Calculated properties

wurtzite GaN (space group P63mc), As on N's site next to Mn on Ga's site, charge 0, spin 2, about C3v symmetry, nucleus: Mn with 3 N at 1.99 to 2.00 Å and 1 As at 2.31 Å, part of the defect and with the most spin; DD-PBE0 on HSE06 geometries (remark: transition-metal guests' couplings missed their lab check; the orbital term is left out, and may be large); A_iso(⁵⁵Mn) -85.6 MHz; uniaxial hyperfine parameter b of manganese-55 (defined by A∥ = a + 2b) -25.6 MHz